Computed values

Q: What does PET-OMAD-S (machine-learned potential) give for RuAl2 (I4/mmm)?
A: The formation energy per atom is -0.7 eV atom⁻¹.

Task: estimate the LDA result for orthorhombic TiNiSi (Pnma) (remark: doubtful: it includes the strain energy of another functional's geometry).
Answer: formation energy per atom -0.9 eV atom⁻¹

Task: estimate the MACE-MPA-0 (machine-learned potential) result for PbSiGe2 (P3m1).
Answer: formation energy per atom 0.2 eV atom⁻¹

Q: What does SevenNet-0 (machine-learned potential) give for ZrHfGeSiO8 (Pmmm)?
A: The formation energy per atom is -2.6 eV atom⁻¹.

Q: What does PBEsol give for HfWO4 (P4/mmm)?
A: The formation energy per atom is -2.5 eV atom⁻¹.

Q: What does PBE give for BiSi2NbO8 (I-4m2)?
A: The formation energy per atom is -2.3 eV atom⁻¹.

Task: estimate the SevenNet-0 (machine-learned potential) result for Mg3P2 (P-3m1).
Answer: formation energy per atom -0.6 eV atom⁻¹
When Mg3P2 (Ia-3) is measured, the formation enthalpy is -464 kJ/mol (298 K).

Q: What does SevenNet-l3i5 (machine-learned potential) give for Sc2InGaO6 (R3)?
A: The formation energy per atom is -2.6 eV atom⁻¹.

Task: estimate the PBE result for Sr4Se3S (Pm-3m).
Answer: formation energy per atom -2.1 eV atom⁻¹

Q: What does PBE give for HgSbAsO6 (P312)?
A: The formation energy per atom is -1.1 eV atom⁻¹.

Q: What does PBEsol give for ordered Si0.5Ge0.5 (Pm) (remark: doubtful: it includes the strain energy of another functional's geometry)?
A: The formation energy per atom is 0.0 eV atom⁻¹.

Q: What does SevenNet-l3i5+D3(BJ) (machine-learned potential) give for Cd2BrCl3 (Fmm2)?
A: The formation energy per atom is -1.1 eV atom⁻¹.

Task: estimate the PET-MAD-S 1.6 (machine-learned potential) result for Al3Ga3AsP5 (Cm).
Answer: formation energy per atom -0.6 eV atom⁻¹

Q: What does PBE give for ZnHgSTe (R3m)?
A: The formation energy per atom is -0.3 eV atom⁻¹.

Task: estimate the PBE result for ZrSi2-type HfGe2 (remark: doubtful: it includes the strain energy of another functional's geometry).
Answer: formation energy per atom -0.5 eV atom⁻¹

Q: What does PBEsol give for Ga6AlIn5As3Sb9 (Cm)?
A: The formation energy per atom is -0.1 eV atom⁻¹.

Q: What does LDA give for a sheet of GeBiSbTe4 (R3m) (thickness 1 layer)?
A: The formation energy per atom is -0.1 eV atom⁻¹.

Q: What does LDA give for Mo2Re (Fmmm) (remark: doubtful: it includes the strain energy of another functional's geometry)?
A: The formation energy per atom is 0.1 eV atom⁻¹.

Task: estimate the PBEsol result for Y5Ir3 (P4/ncc) (remark: doubtful: it includes the strain energy of another functional's geometry).
Answer: formation energy per atom -0.7 eV atom⁻¹

Q: What does PBE give for TiAl4 (C2/m)?
A: The formation energy per atom is -0.2 eV atom⁻¹.

Q: What does PET-OMat-S (machine-learned potential) give for CdZnSSe (P3m1)?
A: The formation energy per atom is -0.6 eV atom⁻¹.

Q: What does PBE give for natisite-type Li2TiSiO5 (remark: doubtful: it includes the strain energy of another functional's geometry)?
A: The formation energy per atom is -2.7 eV atom⁻¹.

Task: estimate the revPBE+SOC result for Pd3AgCu2Sn2 (Pm) (remark: doubtful: it includes the strain energy of another functional's geometry).
Answer: formation energy per atom -0.2 eV atom⁻¹

Task: estimate the PBEsol result for Mn2FeSn (Ama2).
Answer: formation energy per atom 0.1 eV atom⁻¹

Task: estimate the r2SCAN result for In2Ga4As5P (Cm).
Answer: formation energy per atom -0.4 eV atom⁻¹

Task: estimate the rev-vdW-DF2 result for rock-salt InP (remark: doubtful: it includes the strain energy of another functional's geometry).
Answer: formation energy per atom 0.0 eV atom⁻¹
In experiments on InP (F-43m), the formation enthalpy is -22.3 kcal/mol (298 K).

Task: estimate the PBE+D3(BJ) result for 2H-SnS2.
Answer: formation energy per atom -0.6 eV atom⁻¹
Experimentally, SnS2 (P-3m1) has a formation enthalpy of -40 kcal/mol (berndtite).

Task: estimate the r2SCAN result for ordered Sn0.875Si0.125 (I-42m) (remark: doubtful: it includes the strain energy of another functional's geometry).
Answer: formation energy per atom 0.2 eV atom⁻¹

Q: What does PBE give for ordered Hf0.5Zr0.5S2 (C2/m) (remark: doubtful: it includes the strain energy of another functional's geometry)?
A: The formation energy per atom is -1.6 eV atom⁻¹.

Q: What does MS2 give for CaAgAs (P-62m) (remark: doubtful: it includes the strain energy of another functional's geometry)?
A: The formation energy per atom is -0.8 eV atom⁻¹.

Task: estimate the MACE-MPA-0 (machine-learned potential) result for GeSb2Se2Te2 (R-3m).
Answer: formation energy per atom -0.1 eV atom⁻¹

Task: estimate the RPBE+D3 result for Bi2TeSSe (Pm).
Answer: formation energy per atom -0.3 eV atom⁻¹